| Formula | Space group | System | Method | Remark | Result |
|---|---|---|---|---|---|
| zinc-blende ZnS | F-43m | Na on Zn's site next to interstitial H, in its lowest form at each charge | r2SCAN | not checked against measurements | minimum principal component of the elastic dipole tensor for q = 0 (positive = expansive) 3.6 eV; middle principal value of the elastic dipole tensor P_ij at q = 0 (positive = expands the crystal) 9.6 eV; largest principal value of the elastic dipole tensor in charge state 0 (positive for lattice expansion) 9.6 eV |
| Janus monolayer Sn₂STe of SnS type with Sn–S in the top sublayer and Sn–Te in the bottom sublayer | - | optimized from a polar starting geometry | r2SCAN+rVV10 | not checked against measurements | lattice constant along the armchair (AC) axis 4.700 Å; lattice constant along the zigzag direction 4.212 Å; thickness measured from the bottom atomic plane to the top atomic plane 2.84 Å; armchair-axis polar displacement δ of the metal atoms 0.455 Å; in-plane polarization P_2D 336 pC/m; V(top vacuum) − V(bottom vacuum) 0.036 V |
| Rh(acac)3 on Rh(111) with 15.9 preadsorbed Zn atoms per nm² | - | 1.57 nm² cell, acac: acetylacetonate | r2SCAN+rVV10//rev-vdW-DF2 | the same calculation in rev-vdW-DF2 missed its lab check on clean surfaces; the slab's lower magnetic state isn't used; it binds differently on the clean surface | weakening of adsorption relative to the clean surface (positive if weaker) 2.62 eV |
| one excess Pt atom in hydrogenated a-SiCN at 39 at.% H | - | defect charge -1, E_F at mid-gap, mean over cells (lowest-energy site in each) | r2SCAN+rVV10 on r2SCAN geometries | not checked against measurements; the glass is a bond-switching model | E_sol vs. bulk Pt 1.73 eV; solution energy relative to an isolated Pt atom -4.38 eV |
| Na₂Si₂O₅ with an amorphous structure | - | reaction Si-O + HF → Si-F + H-O of one molecule with one Si-O bond, mean of representative bonds, n = 3 | r2SCAN+rVV10 | this method missed its lab check on reaction energies; a learned potential made the glass; the search is unsure in glasses with a metal | net reaction energy E_rxn (reference: molecule in vacuum and empty glass matrix, negative values favorable) -0.19 eV |
| monoclinic HfO2 | P21/c | S on O's site next to interstitial H, on the O site with 3 Hf neighbours at a mean 2.08 Å, net spin 1 μB at charge 0 and 0 μB at charge -1 | r2SCAN | one charge is never the lowest (negative U); such energies were too low in their lab check | vertical emission energy for radiative electron capture at charge state 0 0.75 eV; vertical photoionisation energy for electron release from charge state -1 3.86 eV |
| α-cristobalite SiO2(101) with 4.9 single silanols per nm² | - | reaction O-Ti(C5H5)(NMe2)2* + O3 → O-Ti(NMe2)2(C5H5O3)* (oxidant's insertion; following O-H* + TiCp(NMe2)3 → O-Ti(C5H5)(NMe2)2* + HNMe2; the grafted Ti is bonded to one O of the surface), 1.63 nm² cell | HSE06-D3(BJ)//r2SCAN+rVV10 | not checked against measurements; a higher saddle may lie on the way; an electron probably moves on adsorption; one determinant describes ozone poorly; the surface has already gained unpaired spins | surface reaction barrier from the adsorbed reactant, E_act 1.08 eV |
| tetragonal ordered Ga₀.₅Al₀.₅Sb | #115 | substitutional titanium on the aluminum site (TiAl), atomically ordered alloy | r2SCAN+rVV10 | - | Bader charge of the Ti atom in charge state +1 1.37 e; Bader charge of the Ti atom in charge state 0 1.30 e; Bader charge of the Ti atom in charge state -1 1.17 e |
| Ta5N6 | P63/mcm | interstitial Be | PBEsol on r2SCAN geometries | not checked against measurements | E_sol(Be) vs. bulk Be 0.98 eV |
| reaction cyclo[C(CH₂CH₃)CH₂CH₂CH₂CH₂]* → cyclo[C(CH₂CH₃)CH₂CH₂CH₂CH]* + H* on Al-terminated NiAl(100) | - | - | optB88-vdW//rev-vdW-DF2 | not checked against measurements | ΔE_rxn (species adsorbed separately) -0.63 eV |
| supported Sb_5 cluster on bare β-phase Si₃N₄(0001) | - | most stable structure located, not reacted with the substrate | rev-vdW-DF2 | the same calculation in r2SCAN+rVV10 missed its lab check; the surface is metastable, as it has a lower form | energy released per atom when isolated adatoms aggregate into the cluster (positive if exothermic) 0.64 eV; energy cost of splitting off one atom as an isolated adatom -0.44 eV; per-atom atomization energy of the supported cluster, to free atoms and the bare surface 3.78 eV |
| gas-phase dissociative ionization e⁻ + RhCp(CO)(thf) → RhCp(thf) + CO⁺ + 2 e⁻ | - | thf: tetrahydrofuran | B2GP-PLYP-D3(BJ)//ωB97X-D3(BJ) | not checked against measurements | thermodynamic energy threshold E_thr at 0 K 16.57 eV |
| Ge(100)-(2×1), with one SH and one H on each dimer, and every SH on the same side of the row | - | reaction S-H* + TiCl4 → S-TiCl3* + HCl (first ligand exchange), 1.28 nm² cell | transition-state theory on r2SCAN+rVV10 | this method missed its lab check on barriers | log10 k (s⁻¹) for barrier crossing from the adsorbed state, 300 °C 6.9; log10 k (s⁻¹) for barrier crossing from the adsorbed state, 400 °C 7.7 |
| Ni(tmeda)Cl2 adsorbed on Ni/Si-terminated NiSi(111) precovered with 5.2 Cl per nm² | - | 1.54 nm² cell, tmeda: tetramethylethylenediamine | rev-vdW-DF2 | this method missed its lab check on clean surfaces; the layer rearranges into a higher form than its reference, and a lower one may exist; it may split as it lands; the search may have missed a lower arrangement of the layer; it binds differently on the clean surface | weakening of adsorption relative to the clean surface (positive if weaker) 1.01 eV |
| gas-phase dissociation TaCl4(hfac) → TaCl3(hfac) + Cl | - | hfac: hexafluoroacetylacetonato | ωB97M-V//ωB97X-D3(BJ) | not checked against measurements | bond dissociation energy at 0 K 3.34 eV |
| supported Pt_2 cluster on θ-TaN(0001) terminated by a complete NH layer at the next N positions | - | most stable structure located, not reacted with the substrate | RPBE | the same calculation in r2SCAN+rVV10 missed its lab check; another search's cluster is lower in this method; rests on an intact structure that is metastable against reacting with the surface; an idealized termination | energy released per atom when isolated adatoms aggregate into the cluster (positive if exothermic) 1.05 eV; energy cost of splitting off one atom as an isolated adatom 2.10 eV; E/atom above the bulk metal 2.61 eV; per-atom atomization energy of the supported cluster, to free atoms and the bare surface 2.22 eV |
| Si on Hf's site in a stack of monoclinic HfO2(001) between TaC(001) electrodes | - | 3.2 Å from the electrode's outer plane at interface 1, in the monoclinic HfO2, at a site bonded to 1 C + 5 O, 7.5×10¹³ per cm² | r2SCAN | one site in one model; the defect moves or rebonds away from this site; includes another atom's leaving its site; includes a wider rearrangement of the stack; another form of the defect shifts it differently; only its sign was checked against measurements | Δφ_bn (positive if EWF rises) 0.67 eV |
| interstitial H near the interface of HfO2 on Si(001) | - | 7.9 Å into the Si from interface 2, the lower (001) face of Si against HfO2, bonded to 2 Si at charge +1, bonded to 1 Si at charge -1 | HSE06 | one site in one model; its depth differs with its charge | nearest-neighbour distance of the H atom (H–Si), q = -1 1.689 Å |
| amorphous phase of In-Ga-Zn-O with 2:1:3 cation stoichiometry | - | Zn atom (bonded to 4 O; 3.21 Å from the defect) at an O vacancy (charge 0; the missing O was bonded to 3 In and 1 Zn; nearest metals In at 2.2 Å, In at 2.3 Å, Zn at 2.4 Å, Zn at 3.2 Å and Zn at 3.2 Å) | r2SCAN | not checked against measurements; a learned potential made the glass; it may ionize in a larger cell; includes a lasting rearrangement of the glass; with the core hole its sign may differ | initial-state Zn 1s binding energy relative to the average for zinc in the defect-free film -0.20 eV; initial-state Zn 1s core-level shift (CLS) from the same atom's binding energy in the pristine structure 0.00 eV |
| WBr adsorbed on Si-terminated tetragonal WSi2(112) precovered with 14.5 Si per nm² | - | 1.24 nm² cell | rev-vdW-DF2 | the surface itself rearranges; the layer rearranges into a lower form than its reference; the search may have missed a lower arrangement of the layer | total net Bader charge summed over the adsorbate atoms -0.03 e; Δφ on adsorption 0.16 eV; largest harmonic frequency of the adsorbed species 227 cm-1 |
| bare Ta(110) | - | O atom (in CO; bonded to C, and to 3 Ta of the surface) of reacted CO2 (split into CO (on Ta) and O (on Ta)), coverage 0.81 per nm² | RPBE ΔSCF on r2SCAN+rVV10 geometries | not checked against measurements; other products may be lower | O 1s BE shift (after adding the work function of the surface without adsorbates, reference: O attached to C in CO₂ vapor) -4.25 eV |
| amorphous-state ZrF₄ | - | reaction Zr* + 4 F* + 3 SiI4(g) → Zr vacancy + ZrFI3(g) + 3 SiFI3(g) at a top Zr atom (originally bonded to 6 F), in-plane supercell area: 1.39 nm2 | rev-vdW-DF2//r2SCAN+rVV10 | r2SCAN+rVV10 missed its lab check on which materials etch; one site of one small amorphous model | overall reaction energy per atom removed 1.92 eV |
| interstitial Pt in amorphous InGaZnO₄ | - | charge state q = +3, lowest-energy site per supercell, averaged over supercells | r2SCAN | a learned potential made the glass | Bader effective charge of Pt, positive for electron loss 1.18 e; N↑ − N↓ 1 μB |
| interstitial H near the Al₂O₃/Ge(001) interface | - | 0.5 Å into the amorphous Al2O3 from interface 2, the lower (001) face of Ge against Al2O3, bonded to 1 O at charge +1, bonded to 1 O at charge -1 | r2SCAN | one site in one model; one charge is only metastable; the same calculation in HSE06 missed its lab check | ε(+1/0) − E_VBM, Ge 1.44 eV |
| hexagonal Re | #194 | Fe replacing Re at the I_2 fault, (0001) plane, | r2SCAN | - | magnetic moment of Fe at the site nearest the fault plane 2.32 μB; μ(Fe) far from the fault 2.29 μB |
| amorphous Ga-Zn oxide (Ga:Zn = 5:1) | - | O atom (bonded to 3 Ga; 2.30 Å from the defect) at interstitial H (charge +1; as a hydroxyl; nearest metals Ga at 2.3 Å, Ga at 2.3 Å, Ga at 2.5 Å, Ga at 3.3 Å and Ga at 3.3 Å) | LAK on r2SCAN geometries | such values missed their lab check; a learned potential made the glass | ¹⁷O quadrupole coupling C_Q (eQV_zz/h) 4.81 MHz |
| otherwise clean AlAs(110) | - | reaction AsH2* + H* → AsH* + H2(g) (elimination from an adsorbed fragment; the group's H leaves with the other site's H, and its As atom bonds to that site) at two bonded surface atoms (Al-AsH2 and As-H), 1.36 nm² cell | r2SCAN+rVV10 | - | zero-point correction to ΔE_rxn, to the separated products -0.13 eV |
| am-Ta₂O₅ with a surface OH concentration of 4.7 per nm² | - | surface O atom (bonded to 2 Ta, and to Al of the adsorbate; 2.2 Å below the adsorbate-free surface's top heavy atom) beside the adsorbed product of the step O-H* + O-AlMe(OiPr)* → (O)2Al(OiPr)* + CH4 (earlier: AlMe2(OiPr) monomer binds at O-H and loses Me as CH4), adsorbate coverage of 0.79 per nm² | HSE06 ΔSCF on r2SCAN+rVV10 geometries | its lab check passed, but had no case like this; one small patch, and a learned potential made the glass; the surface is metastable, as it has a lower form; the product may have lower forms | E_B(O 1s) (adsorbate-free surface E_vac = 0, calibrated to one experimental line) 535.64 eV; oxygen 1s core-electron binding energy shift (ΔCEBE) from the same level in the substrate 0.32 eV |
| amorphous In-Zn oxide (In:Zn = 1:2) | - | Zn atom (bonded to 5 O; 3.35 Å from the defect) at interstitial H (charge +1; as a hydroxyl; nearest metals Zn at 2.3 Å, In at 2.7 Å, Zn at 2.8 Å, In at 2.9 Å and Zn at 3.0 Å) | HSE06 on r2SCAN geometries | such values missed their lab check; a learned potential made the glass; includes a lasting rearrangement of the glass | ⁶⁷Zn quadrupolar coupling constant C_Q -13.9 MHz |
| a-InZnO (In:Zn = 1:5) | - | O atom (bonded to 4 Zn at 1.92 to 2.11 Å), defect-free quenched configuration #4 | r2SCAN with semicore states | such values missed their lab check; a learned potential made the glass | ¹⁷O quadrupole coupling C_Q (eQV_zz/h) -1.92 MHz |
| CH₃C(C)NH₂* on Co/Si-terminated CoSi₂(110) | - | - | optB88-vdW//rev-vdW-DF2 | the same calculation in rev-vdW-DF2 missed its lab check | E_f [CH₄(g)/NH₃(g)/H₂(g) reference] 2.73 eV |
| hydroxylated anatase TiO₂(001) with 4.7×10¹⁴ cm⁻² terminal OH groups | - | reaction OH* + EtOH → OEt* + H2O (surface group's replacement), 1.28 nm² simulation cell | rev-vdW-DF2//r2SCAN+rVV10 | not checked against measurements | surface reaction barrier from the adsorbed reactant, E_act 0.53 eV; ΔE_TS with reactants at infinite separation as reference -0.28 eV; reverse barrier from the adsorbed products 0.15 eV; ΔE‡_overall, largest rise from any state to a subsequent one, desorption step included 0.58 eV |